hexagonal W2Mn3Si [P6_3/mmc, no. 194] was studied in r2SCAN, where its density equals 12.23 g/cm³, its energy above competing phases equals 48 meV/atom, its cohesive energy equals 5.19 eV/atom and its states at Fermi level equals 0.45 per eV per atom.
monoclinic W2TeS3 [Pm, no. 6] was studied in r²SCAN+rVV10, where its density equals 8.14 g/cm³, its energy above competing phases equals 37 meV/atom and its cohesive energy equals 5.43 eV/atom.
tetragonal Li3Zr2TiRh3Sn2Ge [I-4m2, no. 119] was studied in r²SCAN+rVV10, where its density equals 7.74 g/cm³, its energy above competing phases equals 3 meV/atom and its cohesive energy equals 4.98 eV/atom.
pseudobrookite-type Sc2TiO5 was studied in r2SCAN, where its density equals 3.62 g/cm³, its energy above competing phases equals 8 meV/atom and its cohesive energy equals 7.01 eV/atom.
Within r2SCAN, tetragonal MnCo3 [P4/mmm, no. 123] is found to have a density of 8.30 g/cm³, an energy above competing phases of 8 meV/atom, a cohesive energy of 4.46 eV/atom and a states at Fermi level of 0.69 per eV per atom.
Within r²SCAN+rVV10, orthorhombic BPH4 [Amm2, no. 38] is found to have a density of 1.27 g/cm³ and a cohesive energy of 3.37 eV/atom.
When CdGeAs2 (I-42d) is measured, the density is 5.6 g/cm³ (crystalline state). chalcopyrite CdGeAs2 [I-42d] was studied in r2SCAN, where its density equals 5.50 g/cm³, its energy above competing phases equals -21 meV/atom and its cohesive energy equals 2.82 eV/atom.
Within r²SCAN+rVV10, KTlSe [Pnma] is found to have a density of 5.48 g/cm³, an energy above competing phases of -17 meV/atom and a cohesive energy of 2.87 eV/atom.
Within r2SCAN, hexagonal YGaAl [P6_3/mmc, no. 194] is found to have a density of 4.97 g/cm³, an energy above competing phases of 15 meV/atom, a cohesive energy of 4.18 eV/atom and a states at Fermi level of 0.28 per eV per atom.
Within r2SCAN, Ni5Sb4Se [P63/mmc] is found to have a density of 8.48 g/cm³, an energy above competing phases of 39 meV/atom, a cohesive energy of 3.83 eV/atom and a states at Fermi level of 0.49 per eV per atom.
Within r²SCAN+rVV10, trigonal Se3S [P3_121, no. 152] is found to have a density of 4.25 g/cm³, an energy above competing phases of 27 meV/atom and a cohesive energy of 2.77 eV/atom.
Within r2SCAN, Mg3Ti9O16 [Pm] is found to have a density of 4.14 g/cm³, an energy above competing phases of 44 meV/atom and a cohesive energy of 6.37 eV/atom.
Ti3Ru3AsP2 [P3] was studied in r²SCAN+rVV10, where its density equals 7.70 g/cm³, its energy above competing phases equals 22 meV/atom, its cohesive energy equals 6.00 eV/atom and its states at Fermi level equals 0.81 per eV per atom.
Within r2SCAN, PbBi6O12 [P-1] is found to have a density of 9.04 g/cm³, an energy above competing phases of 72 meV/atom and a cohesive energy of 3.78 eV/atom.
monoclinic Ca3Ti4N7 [C2/m, no. 12] was studied in r2SCAN, where its density equals 4.10 g/cm³, its energy above competing phases equals 37 meV/atom, its cohesive energy equals 5.83 eV/atom and its states at Fermi level equals 0.19 per eV per atom.
hexagonal Sc3BeB5 [P-62m, no. 189] was studied in r2SCAN, where its density equals 3.44 g/cm³, its energy above competing phases equals 59 meV/atom, its cohesive energy equals 5.93 eV/atom and its states at Fermi level equals 0.29 per eV per atom.
Measurements on ZrTiO4 (orthorhombic, Pbcn) find a density of 5.15 g/cm³ (theoretical density from unit cell). Within r2SCAN, tetragonal ZrTiO4 [I4_1/a, no. 88] is found to have a density of 5.23 g/cm³, an energy above competing phases of 13 meV/atom and a cohesive energy of 7.13 eV/atom.
In the lab, Cu2O (Pn-3m) shows a cohesive energy of 1094.4 kJ/mol (standard enthalpy of atomisation at 298 K). In the lab, Cu2O (cubic, Pn-3m) shows a density of 6 g/cm³ (298 K). hexagonal Cu2O [P6_422, no. 181] was studied in r2SCAN, where its density equals 6.56 g/cm³, its energy above competing phases equals 283 meV/atom and its cohesive energy equals 3.77 eV/atom.
rhombohedral Ba4Bi3HgO12 [R-3c, no. 167] was studied in r²SCAN+rVV10, where its density equals 8.19 g/cm³, its energy above competing phases equals -32 meV/atom, its cohesive energy equals 4.53 eV/atom and its states at Fermi level equals 0.06 per eV per atom.
Within r2SCAN, monoclinic SrMo2O7 [C2/c, no. 15] is found to have a density of 2.27 g/cm³, an energy above competing phases of 90 meV/atom and a cohesive energy of 5.70 eV/atom.
Within r2SCAN, tetragonal Ta2W3Sb2 [I4/mmm, no. 139] is found to have a density of 13.86 g/cm³, an energy above competing phases of 146 meV/atom, a cohesive energy of 6.40 eV/atom and a states at Fermi level of 0.39 per eV per atom.
Experimentally, SbO2 (Pna21) has a density of 6.59 g/cm³ (cervantite). Experimentally, SbO2 (phase not stated) has a cohesive energy of 4.1853 eV per atom (0 K). SbO2 [Pna21] was studied in r2SCAN, where its density equals 6.53 g/cm³, its energy above competing phases equals -83 meV/atom and its cohesive energy equals 4.24 eV/atom.
orthorhombic BaSr2PbTe4 [Pmm2, no. 25] was studied in r²SCAN+rVV10, where its density equals 5.63 g/cm³ and its cohesive energy equals 4.05 eV/atom.
orthorhombic Nb5TcNi2B6 [Amm2, no. 38] was studied in r2SCAN, where its density equals 8.08 g/cm³, its energy above competing phases equals 27 meV/atom, its cohesive energy equals 6.75 eV/atom and its states at Fermi level equals 0.37 per eV per atom.